We ran RPBE//rev-vdW-DF2 on the reaction Ir(EtCp)(cod)* + O* → Ir(cyclo[CCH2CH2CHCHCH2CH2CH])(EtCp)* + OH* on Ir(211) (cod: 1,5-cyclooctadiene) (remark: an adsorbate's ring lies on the surface, and has nearly left its metal; the barrier may be far too high, as the path may not begin at the reactant's lowest pose) and found that its activation barrier from the separately adsorbed reactants is 1.24 eV.
When the surface step H2* + F* → HF* + H* on the mixed Al/Rh-terminated RhAl(110) surface carrying 9.9 preadsorbed F per nm² (simulation cell of 1.01 nm² in the surface plane) is calculated with rev-vdW-DF2 (remark: this method missed its lab check on clean surfaces' barriers; the surface itself rearranges; it may split as it lands; the layer rearranges into a lower form than its reference; the layer has a lower arrangement that the search missed; the barrier may be too high, as the path starts above the reactants' lowest state; the search may have missed a lower arrangement of the layer; may include a further rebuilding of the surface; only an estimate, as no saddle converged), the activation barrier from the separately adsorbed reactants is 1.26 eV.
When the reaction ZrBr* + H* → Zr* + HBr* on Al-terminated D023-ZrAl3(110) is calculated with RPBE//rev-vdW-DF2 (remark: a lower minimum lies just before the saddle; the top lies below the separated reactants or products), the activation barrier from the separately adsorbed reactants is 2.55 eV.
We ran optB88-vdW//rev-vdW-DF2 on the reaction CH2C(O)CHC(O)O* + O* → CHC(O)CHC(O)O* + OH* on Pt(111) (remark: the same calculation in rev-vdW-DF2 missed its lab check) and found that its activation barrier from the separately adsorbed reactants is 1.63 eV.
When the reaction Si3H8* + F* → SiH3SiH2SiH2* + HF* on Si-terminated Mo3Si(110) precovered with 14.8 F per nm² (1.35 nm² cell) is calculated with r2SCAN+rVV10//rev-vdW-DF2 (remark: the same calculation in rev-vdW-DF2 missed its lab check on clean surfaces' barriers; the surface itself rearranges; the layer rearranges into a lower form than its reference; it may split as it lands; the layer has a lower arrangement that the search missed; the barrier may be too high, as the path starts above the reactants' lowest state; the layer rearranges into a higher form than its reference, and a lower one may exist; may include a further rebuilding of the surface), the activation barrier from the separately adsorbed reactants is 2.29 eV.
We ran RPBE//rev-vdW-DF2 on the reaction of adsorbed NH2 with adsorbed oxygen to form adsorbed NH and adsorbed OH on Mo/Si-terminated tetragonal MoSi2(110) and found that its activation barrier from the separately adsorbed reactants is 1.08 eV.
We ran r2SCAN+rVV10//rev-vdW-DF2 on Ni(TMEDA)Cl2* + AlH3* → Ni(TMEDA)Cl* + AlH3Cl* on Al-terminated Ni2Al3(10-11) (tmeda: tetramethylethylenediamine) (remark: the same calculation in rev-vdW-DF2 missed its lab check; an earlier saddle may be higher) and found that its activation barrier from the separately adsorbed reactants is 0.73 eV.
When the reaction Ni(CH2CHCH2)(Cp)* + H* → Ni(Cp)* + CH3CHCH2* on Al/Ni-terminated NiAl(110) precovered with 10.7 H per nm² (simulation cell of 0.94 nm² in the surface plane) is calculated with RPBE//rev-vdW-DF2 (remark: the path may rise further; only an estimate, as no saddle converged), the activation barrier from the separately adsorbed reactants is 0.31 eV.
When the reaction of adsorbed RuOF4 with adsorbed H to give adsorbed RuOF3 and adsorbed HF on Ru(0001) pre-covered with 11.8 H atoms per nm² (simulation cell of 1.02 nm² in the surface plane) is calculated with rev-vdW-DF2 (remark: this method missed its lab check on clean surfaces' barriers; the barrier may be too low, as DFT didn't follow the whole path; DFT didn't follow the whole path), the activation barrier from the separately adsorbed reactants is 0.89 eV.
We ran optB88-vdW//rev-vdW-DF2 on the reaction of adsorbed NH3 with adsorbed I to give adsorbed NH2 and adsorbed HI on Mo(110) pre-covered with 6.2 I atoms per nm² (simulation cell of 1.12 nm² in the surface plane) (remark: the same calculation in rev-vdW-DF2 missed its lab check on clean surfaces' barriers; the barrier may be too high, as the path starts above the reactants' lowest state) and found that its activation barrier from the separately adsorbed reactants is 1.88 eV and its reverse activation barrier from the separately adsorbed products is 0.30 eV.
We ran optB88-vdW//rev-vdW-DF2 on the reaction H2* + Cl* → HCl* + H* on Ni-terminated δ-Ni2Si(100) (axes b < a < c) precovered with 5.7 Cl per nm² (simulation cell of 1.05 nm² in the surface plane) (remark: the same calculation in rev-vdW-DF2 missed its lab check on clean surfaces' barriers) and found that its activation barrier from the separately adsorbed reactants is 1.10 eV.
We ran optB88-vdW//rev-vdW-DF2 on the reaction Ti(N(CH3)2)2Cl2* + H* → Ti(N(CH3)2)2Cl* + HCl* on Al-terminated γ-TiAl(110) precovered with 6.6 H per nm² (1.37 nm² cell) (remark: the same calculation in rev-vdW-DF2 missed its lab check on clean surfaces' barriers; the layer rearranges into a lower form than its reference; the layer has a lower arrangement that the search missed; only an estimate, as no saddle converged) and found that its activation barrier from the separately adsorbed reactants is 2.05 eV.